Simulation summary

| crystal | symmetry | case | functional | remark | result |
|---|---|---|---|---|---|
| gaseous Al(OtBu)3 | - | - | PBE0-D3(BJ) | - | molecular dipole 0.00 D; highest occupied molecular orbital (HOMO) energy -7.75 eV; computed E_LUMO − E_HOMO 7.31 eV; ZPVE 994.2 kJ mol⁻¹; standard absolute molar entropy, 298 K 619 J/(mol K); calculated harmonic wavenumber of the strongest IR absorption band 1093 1/cm |
| CH3O* on Hf/N-terminated HfN(100) | - | lateral cell area: 1.03 nm² | RPBE//rev-vdW-DF2 | not checked against measurements; lies above a mixture of thinner and denser layers in rev-vdW-DF2; the program warned about an electronic state | E_f/adsorbate (mean) at 2.9 per nm², gas references CH4, H2O and H2 -0.27 eV; E_f/adsorbate (mean) at 3.9 per nm², gas references CH4, H2O and H2 -0.24 eV; E_f/adsorbate (mean) at 5.8 per nm², gas references CH4, H2O and H2 -0.21 eV |
| amorphous indium gallium zinc oxide with an atomic ratio of In:Ga:Zn = 1:3:6 | - | Zn atom (neighbours O at 1.82, 1.91 and 1.94 Å; nearest metal Zn at 2.87 Å; 2.49 Å from the defect) at interstitial H (charge +1; as a hydroxyl; nearest metals Zn at 2.4 Å, Zn at 2.5 Å, Zn at 2.5 Å, Zn at 2.6 Å and Ga at 2.8 Å) | LAK on r²SCAN geometries | such values missed their lab check; a learned potential made the glass | ⁶⁷Zn quadrupolar coupling constant C_Q 55.6 MHz; EFG asymmetry parameter η 0.39 |
| monoclinic (P21/c) HfO2 with Al on 12.5% of the cation sites and compensating vacancies on 3.12% of the O sites | - | clamped to the polar phase's (001) plane at +2% biaxial strain, in its own lowest orientation, one quasi-random Hf28Al4O62 cell | r²SCAN+rVV10 | - | average effective coordination number of Al 4.8; average bond length of Al 1.883 angstrom; average effective coordination number of Hf 6.4; average bond length of Hf 2.115 angstrom; average effective coordination number of O 3.2; average bond length of O 2.083 angstrom |
| cubic Ir | Fm-3m | free-standing (110) nanofilm (thickness 1.09 nm), slab of 8 atomic layers, ordered O adlayer (9.5 atoms/nm²) on the top surface | RPBE on rescaled r²SCAN geometries | - | DOS(EF) normalised by the number of atoms in the conductor 1.30 states/(eV atom) |
| O2 adsorbed on Ru(0001) precovered with 1.3 dmpd per nm² | - | 1.59 nm² cell, dmpd: 2,4-dimethylpentadienyl | r²SCAN+rVV10//rev-vdW-DF2 | the same calculation in rev-vdW-DF2 missed its lab check on clean surfaces; an adsorbed state may be short-lived; only a state on top of the layer, and a chemisorbed one may have been missed | adsorption energy, with more negative values meaning stronger binding -0.18 eV |
| gaseous ScMe3⁺ | - | doublet, cation of: trimethylscandium | ωB97X-D3(BJ) | - | Hirshfeld charge q(Sc) 0.93 e; least positive Hirshfeld charge on one methyl ligand -0.12 e; most positive methyl ligand charge (Hirshfeld) 0.31 e; integrated spin density on the Sc atom (Hirshfeld partitioning) 0.16; lowest Hirshfeld ligand spin population ρs(CH3) 0.00; highest Hirshfeld spin population on one methyl ligand 0.83 |
| amorphous indium zinc oxide with an atomic In:Zn ratio of 1:2 | - | O atom (bonded to 3 In; to 3 In and 1 Zn without the defect; 3.07 Å from the defect) at an O vacancy (charge +2; the missing O was bonded to 1 In and 3 Zn; nearest metals Zn at 2.0 Å, Zn at 2.2 Å, In at 2.4 Å, Zn at 2.7 Å and Zn at 3.3 Å) | DFT (r2SCAN) | not checked against measurements; a learned potential made the glass; includes a lasting rearrangement of the glass; without the cell's charged background, about 0.2 eV higher per unit of positive charge; with the core hole its sign may differ | O 1s binding energy shift without final-state effects, relative to the O average in the defect-free film 0.25 eV; initial-state O 1s core-level binding energy shift relative to the same atom in the defect-free structure 0.13 eV |
| Nb4V2Si5 | Ibam | r2SCAN structure, axes c < a < b | DFT (PBEsol) | - | ballistic conductance per unit area across the (111) plane 0.417 ×10¹⁵ S/m² |
| monoclinic InGaZnO4 | P2/m | Mg_Zn defect, Ga and Zn ordered in rows, charge 0, atom: Zn with 5 O at 1.97 to 2.36 Å, 3.2 Å from the defect | r²SCAN ΔSCF | such values missed their lab check, which had only other elements | Zn 2p BE shift vs. pristine crystal 0.05 eV; initial-state term of ΔEB(Zn 2p) (defective minus perfect crystal) 0.05 eV; core-hole screening component of the zinc 2p XPS chemical shift vs. the defect-free crystal 0.00 eV |
| tetragonal GeSi3 | P-4m2 | Zn_Ge defect, ordered alloy | DD-RSH-CAM | - | d_min(Zn–Si), q = 0 2.36 angstrom; displacement of Zn from the lattice site in charge state 0 0.10 angstrom; d_min(Zn–Si), q = -1 2.36 angstrom; displacement of Zn from the lattice site in charge state -1 0.04 angstrom; d_min(Zn–Si), q = -2 2.36 angstrom; displacement of Zn from the lattice site in charge state -2 0.01 angstrom |
| slab model of the tetragonal Hf0.5Zr0.5O2 (101) surface (P42/nmc, free-standing, 6 cation layers) | - | cations ordered in alternating Hf and Zr planes, 2 H2O added to each face of the 45 Å² surface cell, Miller indices for a 3.6 × 3.6 × 5.2 Å cell | r²SCAN on r²SCAN+rVV10 geometries | not checked against measurements; sensitive to the arrangement of H | magnitude of the vacuum-level offset between the two faces 0.16 eV |
| zinc-blende GaP | F-43m | S on P's site, charge +1, no free-carrier scattering | r²SCAN + T-matrix and Boltzmann transport | this method missed its lab check on dopants that give free carriers; the defect's scattering is probably a little low | concentration of defects at which the phonon thermal conductivity at 300 K falls by 10% 3.5e+19 cm⁻³; concentration of defects at which the phonon thermal conductivity at 300 K falls by 50% 5.4e+20 cm⁻³ |
| cubic zinc-blende Ga0.75Sc0.25N with 8.33% of the cations substituted by Gd | - | zero pressure, one Ga32Sc12Gd4N48 SQS | r²SCAN+rVV10 | not checked against measurements | a-axis length 4.650 angstrom |
| gas-phase reaction Al(iBu)3 + HF → Al(iBu)2F + isobutane | - | - | PBE0-D3(BJ) | - | modulus of the imaginary harmonic frequency of the transition structure 312 1/cm; transition-state F-H bond length (bond being broken) 1.016 angstrom; transition-state Al-C bond length (bond being broken) 2.063 angstrom; length of the incipient C-H bond at the first-order saddle point 1.684 angstrom; length of the incipient Al-F bond at the first-order saddle point 2.025 angstrom |
| the gas-phase dissociative ionization e⁻ + ZnEt(SH) → ZnEt + SH⁺ + 2 e⁻ | - | - | r²SCAN-D4//ωB97X-D3(BJ) | not checked against measurements | thermochemical threshold at 0 K 13.95 eV |